NiCu$_{2}$Al in Cm, neutral missing Al atom, 36-atom supercell, elemental reference states; DFT-LDA (remark: doubtful: it includes the strain energy of another functional's geometry); energy of formation: 1.4 eV
VTa4NbC6 in P3m1; DFT (PBEsol); density of states within about 0.4 eV of the Fermi energy: 0.355 states/eV per atom
NiTeO$_{2}$ in R$\bar{3}$m, N on the O site, site fraction 1/16; r2SCAN meta-GGA (remark: doubtful); ΔE$_{sub}$: 3.6 eV
La$_{2}$GeMoO$_{8}$ in I$\bar{4}$, neutral missing Mo atom, 48-atom supercell; r2SCAN+rVV10; net spin magnetization integrated over the cell: 6 μB; maximum local spin moment: 1.062 μB
gamma-titanium aluminide in P4/mmm, As on the Al site, As doping level: 12.5%; vdW-DF-C09; density of states within about 0.4 eV of the Fermi energy: 0.779 states/eV per atom
(11$\bar{2}$0) MgPb$_{2}$SSe$_{2}$ surface in P3m1, 8.2 Å thick film; sX-LDA; computed band gap: 1.9 eV
(001) Ag$_{3}$Te$_{2}$ surface in P$\bar{4}$2$_{1}$m, 10.2 Å thick film; r2SCAN+SOC (remark: doubtful: it includes the strain energy of another functional's geometry); surface energy: 0.3 J/m²
(100) YIr$_{2}$P$_{2}$ surface in P4/nmm, 8.2 Å thick film; PET-MAD-S 1.6 (machine-learned potential); surface energy: 1.3 J/m²
InAlN2 in Pmn21, neutral N vacancy (site 2 of 4), 32-atom cell; r2SCAN meta-GGA (remark: doubtful); net spin magnetization integrated over the cell: 0.250 μB; maximum local spin moment: 0.023 μB
Hf4SnSe10 in C2/m; HSE06+D3(BJ); computed width of the largest electronic gap close to E$_{F}$: 0.830 eV; computed gap between the highest occupied and lowest unoccupied levels: 0.830 eV
FrNa$_{2}$Cu$_{3}$P$_{2}$ in R$\bar{3}$m, Cs on the Fr site, site fraction 1/4; DSH; computed width of the largest electronic gap close to E$_{F}$: 1.704 eV; computed gap between the highest occupied and lowest unoccupied levels: 1.704 eV
(100) EuCoGe$_{3}$ surface in I4mm, 4.2 Å thick film; DFT (PBEsol); density of states within about 0.2 eV of the Fermi energy: 1.484 states/eV per atom; maximum local spin moment: 6.766 μB
Mg2TiO4 in P4122, Mn substituting for Ti, 1 in 4; r2SCAN meta-GGA; ΔE$_{sub}$: 3.9 eV
hexagonal YGaO$_{3}$ in P6$_{3}$cm, Hf on the Ga site, site fraction 1/6; HSE06 hybrid DFT (remark: doubtful: the k-mesh, or the interpolation on it, may be too coarse); computed width of the largest electronic gap close to E$_{F}$: 3.951 eV
Fe2Co3Ni3 in P-4m2, Mo substituting for Fe (next to 8 Co and 4 Ni), 1 in 8; r2SCAN+rVV10; density of states within about 0.4 eV of the Fermi energy: 0.661 states/eV per atom; DOS spin polarization near E$_{F}$: -47.51 %; net spin magnetization integrated over the cell: 46.99 μB; maximum local spin moment: 3.075 μB
In$_{3}$Se$_{2}$S in C2/m, P on the S site, site fraction 1/6; SCAN+rVV10 (remark: doubtful: the cells may differ in a second way, such as a distortion that only some of them made, so their differences needn't come from the stated change); computed width of the largest electronic gap close to E$_{F}$: 0.856 eV
(110) Al$_{2}$SiTe surface in I$\bar{4}$2d, 10.5 Å thick film; DFT-LDA; ionization potential (IP): 5.1 eV
W$_{2}$MoS$_{4}$Te$_{2}$, neutral Mo-on-Te antisite defect (next to 1 Mo and 2 W) in a sheet, 27-atom supercell; GW (G₀W₀@r2SCAN); computed width of the largest electronic gap close to E$_{F}$: 1.236 eV; computed gap between the highest occupied and lowest unoccupied levels: 1.236 eV
LaPdBi$_{2}$ in C2/m, Sn on the Bi site (4-fold site), site fraction 1/16; HSE06 hybrid DFT (remark: doubtful: it includes the strain energy of another functional's geometry); ΔE$_{sub}$: -0.1 eV
(010) Cd$_{3}$SeTe$_{2}$ surface in Cc, 13.5 Å thick film; r2SCAN meta-GGA; computed band gap: 1.5 eV
(100) CaPtAl surface in P4/nmm, 4.2 Å thick film; MS0 (remark: doubtful); density of states within about 0.2 eV of the Fermi energy: 0.587 states/eV per atom
In$_{4}$NP$_{3}$ in Amm2; r2SCAN meta-GGA; cell length a: 4.011 angstrom; lattice parameter b: 8.067 angstrom; c lattice constant: 11.35 angstrom
Ta$_{3}$In in Pm$\bar{3}$n; HSE06 hybrid DFT; density of states within about 0.4 eV of the Fermi energy: 1.031 states/eV per atom
(100) Pd$_{2}$NiF$_{8}$ surface in C2/m, 13.4 Å thick film; r2SCAN meta-GGA (remark: not the ground state); workfunction: 6.9 eV
Rb$_{2}$NaTlF$_{6}$ in Fm$\bar{3}$m, neutral missing Tl atom, 40-atom supercell; r2SCAN+D3(BJ) (remark: doubtful: the cell's symmetry or starting geometry may have kept it from a lower structure); computed gap between the highest occupied and lowest unoccupied levels: 0.000 eV
TiAl5 in C2/m, (010) surface, 12.8 Å film; DFT (PBEsol); workfunction: 4.0 eV
Ta$_{6}$Zn$_{7}$ in R$\bar{3}$m; MVS; density of states within about 0.4 eV of the Fermi energy: 0.436 states/eV per atom
SrCa3Zn in Cm, (010) surface, 4.1 Å film; DFT (PBEsol); surface energy: 0.5 J/m²
LaSc$_{3}$Al$_{8}$ in Cm, neutral missing Al atom (site 4 of 4), 36-atom supercell, elemental reference states; r2SCAN+SOC (remark: doubtful: it includes the strain energy of another functional's geometry); energy of formation: 2.0 eV
Cs2GeBr5I in I4mm; PET-OMat-S (machine-learned potential); stiffness matrix element C44: 4.04 GPa; highest Gamma-point phonon wavenumber of the calculated cell: 198.9 cm^-1; Poisson's ratio (Voigt–Reuss–Hill average): 0.302; longitudinal sound velocity v$_{l}$ (polycrystalline): 1.766 km/s; shear sound speed (polycrystalline): 0.941 km/s; Debye temperature from elastic constants: 91.74 K
ScCo4Sn2Ge4 in I-42m, (100) surface, 9.7 Å film; r2SCAN+rVV10; surface energy: 1.7 J/m²
Ta$_{5}$CN$_{4}$ in P$\bar{6}$m2, F on the N site (site 2 of 2), site fraction 1/16; rev-vdW-DF2 (remark: doubtful: it includes the strain energy of another functional's geometry); ΔE$_{sub}$: 2.5 eV